{"compound": "Al3InP4", "space_group": "#69", "system": "on the lattice of InAl3As4", "method": "WC", "average DOS within approximately ±0.2 eV of the Fermi level [states/eV per atom]": 0.494}
{"compound": "SrNiCuSi", "space_group": "R3m", "method": "HSE06", "average DOS within approximately ±0.2 eV of the Fermi level [states/eV per atom]": 0.335, "mean Fermi speed [10⁵ m/s]": 7.576}